r2SCAN+rVV10 predicts that orthorhombic Pb2SeS (space group #38) has a ρ_calc of 8.04 g cm⁻³ and an energy of cohesion of 3.63 eV/atom.
r2SCAN meta-GGA gives monoclinic Hg2Ti3O8 (space group #15) a ρ_calc of 6.75 g cm⁻³ and an energy of cohesion of 5.24 eV/atom.
r2SCAN meta-GGA predicts that monoclinic HoCuO2 (space group #14) has a ρ_calc of 7.98 g cm⁻³.
r2SCAN meta-GGA gives monoclinic Li4ScHf2N5 (space group #11) a ρ_calc of 6.83 g cm⁻³, a signed distance to the hull of all other phases (positive above) of 2 meV atom⁻¹ and an energy of cohesion of 5.41 eV/atom.
r2SCAN meta-GGA gives orthorhombic CuBe2AlS4 (space group #31) a ρ_calc of 3.00 g cm⁻³, a signed distance to the hull of all other phases (positive above) of 27 meV atom⁻¹ and an energy of cohesion of 4.43 eV/atom.
r2SCAN meta-GGA gives orthorhombic Mn2GaB2 (space group #65) a ρ_calc of 6.69 g cm⁻³, a signed distance to the hull of all other phases (positive above) of 88 meV atom⁻¹, an energy of cohesion of 4.61 eV/atom and a total density of states (TDOS) at E_F of 0.29 per eV per atom.
r2SCAN meta-GGA predicts that MgSiF6 (space group R-3) has a ρ_calc of 3.10 g cm⁻³, a signed distance to the hull of all other phases (positive above) of -58 meV atom⁻¹ and an energy of cohesion of 5.04 eV/atom.
r2SCAN meta-GGA gives orthorhombic K2LiAgP2O7 (space group #20) a ρ_calc of 3.45 g cm⁻³, a signed distance to the hull of all other phases (positive above) of 34 meV atom⁻¹ and an energy of cohesion of 4.71 eV/atom.
r2SCAN+rVV10 predicts that tetragonal IrHgIn2 (space group #136) has a ρ_calc of 11.66 g cm⁻³, a signed distance to the hull of all other phases (positive above) of -36 meV atom⁻¹ and an energy of cohesion of 3.64 eV/atom.
r2SCAN meta-GGA predicts that KNi9Ge4 (space group I4/mcm) has a ρ_calc of 7.76 g cm⁻³, a signed distance to the hull of all other phases (positive above) of 80 meV atom⁻¹, an energy of cohesion of 4.33 eV/atom and a total density of states (TDOS) at E_F of 0.71 per eV per atom.
r2SCAN+U predicts that rhombohedral NiPtO3 (space group #161) has a ρ_calc of 9.61 g cm⁻³ and a signed distance to the hull of all other phases (positive above) of 21 meV atom⁻¹.
As measured, V2O5 (Pmmn) has a density of 3.35 g/cm³ (298 K). r2SCAN+U gives V2O5 (space group P4/n) a ρ_calc of 3.41 g cm⁻³ and a signed distance to the hull of all other phases (positive above) of -61 meV atom⁻¹.